Crystal & Symmetry & System & Theory & Remark & Result \\
\hline
β-Si3N4 & - & Ir(i) center, charge -2, spin 1/2, about C3h symmetry, nucleus: Si with 4 N at 1.71 to 1.74 Å, 3.98 Å from the atom with the most spin, mean of 6 alike & r2SCAN on HSE06 geometries & this charge is never the stable one & atomic spin population (Voronoi partitioning) 0.002 electrons \\
HfZrO4 & Pc, #7 & Rh(Hf) center, polar orthorhombic phase, Hf and Zr in alternate (001) planes, charge 0, spin 1/2, about C1 symmetry, nucleus: Zr with 7 O at 2.06 to 2.29 Å, 3.62 Å from the atom with the most spin & r2SCAN on HSE06 geometries & - & atomic spin population (Voronoi partitioning) 0.007 electrons \\
4H-SiC & P63mc & Ga on Si's site next to S on C's site, 4H polytype, charge 0, spin 1/2, on the hexagonal site of C and the hexagonal site of Si, about C1 symmetry, nucleus: C with 4 Si at 1.84 to 1.89 Å, 1.84 Å from the atom with the most spin & PBEsol on HSE06 geometries & may not be the lowest state of this charge; the cell is far too small for this state; sensitive to the k-mesh & atomic spin population (Voronoi partitioning) 0.016 electrons \\
zinc-blende GaP & F-43m & Si on Ga's site next to a vacancy of P, charge -1, spin 1/2, about C1 symmetry, nucleus: Ga with 3 P at 2.40 to 2.55 Å and 1 Ga at 2.69 Å, 3.45 Å from the atom with the most spin & DFT-HSE06 & a lower, rearranged state exists & atomic spin population (Voronoi partitioning) 0.048 electrons; integrated s spin density inside the atomic PAW sphere 0.014 electrons; p-orbital spin population in the atom's PAW sphere 0.010 electrons; d contribution to the site's PAW-sphere spin magnetisation 0.008 electrons \\
hafnon (HfSiO4) & - & Al(Si)-Y(Hf), charge -1, spin 1/2, about Cs symmetry, nucleus: Hf with 8 O at 2.11 to 2.27 Å, 4.27 Å from the atom with the most spin & PBEsol on HSE06 geometries & - & atomic spin population (Voronoi partitioning) -0.001 electrons \\
baddeleyite-type HfO2 & - & Zr(Hf)-Vac(O), charge -1, spin 1/2, on the O site with 4 Hf at a mean 2.20 Å, about C1 symmetry, nucleus: Zr with 6 O at 2.12 to 2.28 Å, part of the defect and with the most spin & r2SCAN on HSE06 geometries & - & atomic spin population (Voronoi partitioning) 0.385 electrons \\
α-quartz SiO2 & P3221 & Hf on Si's site next to interstitial Cu, charge +2, spin 1/2, about C1 symmetry, nucleus: Hf with 4 O at 1.88 to 2.02 Å, part of the defect, 2.97 Å from the atom with the most spin & PBEsol on HSE06 geometries & - & atomic spin population (Voronoi partitioning) -0.003 electrons \\
diamond cubic Si & Fd-3m & Ge on Si's site next to S on Si's site, charge +1, spin 1/2, about C3v symmetry, nucleus: Si with 3 Si at 2.35 Å and 1 Ge at 2.36 Å, 2.36 Å from the atom with the most spin, mean of 3 alike & DD-PBE0 on HSE06 geometries & - & atomic spin population (Voronoi partitioning) 0.019 electrons \\
C & Fd-3m, #227 & Co(C) center, charge 0, spin 1/2, about C2v symmetry, nucleus: Co with 4 C at 1.73 to 1.75 Å, part of the defect and with the most spin & DD-PBE0 on HSE06 geometries & - & atomic spin population (Voronoi partitioning) 0.533 electrons \\
GaN & - & Cd(Ga)-Mn(Ga), charge 0, spin 3/2, about Cs symmetry, nucleus: Cd with 4 N at 2.16 to 2.26 Å, part of the defect, 3.21 Å from the atom with the most spin & DD-PBE0 on HSE06 geometries & - & atomic spin population (Voronoi partitioning) 0.003 electrons \\
C-type Y2O3 & - & Ca(Y)-N(O), charge -1, spin 1/2, on the Y site with 6 O at a mean 2.28 Å, about C1 symmetry, nucleus: Y with 1 N at 2.27 Å and 5 O at 2.27 to 2.33 Å, 2.27 Å from the atom with the most spin & DFT-HSE06 & - & atomic spin population (Voronoi partitioning) -0.005 electrons; integrated s spin density inside the atomic PAW sphere -0.002 electrons; p-orbital spin population in the atom's PAW sphere -0.005 electrons; d contribution to the site's PAW-sphere spin magnetisation -0.006 electrons; f component of the site's PAW-sphere spin magnetisation 0.003 electrons \\
monoclinic ZrO2 & - & Nb(Zr)-Sr(Zr), charge 0, spin 1/2, about C1 symmetry, nucleus: Sr with 7 O at 2.34 to 2.47 Å, part of the defect, 2.38 Å from the atom with the most spin & PBEsol on HSE06 geometries & this charge is never the stable one & atomic spin population (Voronoi partitioning) 0.018 electrons \\
rutile SnO2 & - & Ga(Sn)-Sb(Sn), charge +1, spin 1/2, about Cs symmetry, nucleus: Sn with 6 O at 2.03 to 2.21 Å, 2.21 Å from the atom with the most spin & DD-PBE0 on HSE06 geometries & - & atomic spin population (Voronoi partitioning) -0.006 electrons \\
zinc-blende SiGe & - & Co(Si) center, an ordered alloy, charge -1, spin 1, about Cs symmetry, nucleus: Si with 4 Ge at 2.39 to 2.41 Å, 3.96 Å from the atom with the most spin & DFT-HSE06 & - & atomic spin population (Voronoi partitioning) 0.003 electrons; integrated s spin density inside the atomic PAW sphere 0.002 electrons; p-orbital spin population in the atom's PAW sphere 0.002 electrons; d contribution to the site's PAW-sphere spin magnetisation -0.001 electrons \\
corundum (Al2O3) & - & C(Al)-Mg(Al), charge +2, spin 1, about C1 symmetry, nucleus: Mg with 6 O at 1.94 to 2.25 Å, part of the defect, 1.97 Å from the atom with the most spin & PBEsol on HSE06 geometries & - & atomic spin population (Voronoi partitioning) -0.001 electrons \\
beta-Ga2O3 & - & Cl(O)-Zn(Ga), charge +1, spin 1/2, on the Ga site with 4 O at a mean 1.84 Å and the O site with 3 Ga at a mean 1.91 Å, about C1 symmetry, nucleus: Ga with 4 O at 1.81 to 1.89 Å, 3.26 Å from the atom with the most spin & PBEsol on HSE06 geometries & - & atomic spin population (Voronoi partitioning) -0.001 electrons \\